Zn2MgCaSr2N4 [Amm2]; LAK (remark: doubtful: it includes the strain energy of another functional's geometry); ΔE_mix vs. I4mm SrCaZnN2 and I4mm SrMgZnN2: 4.324 meV/atom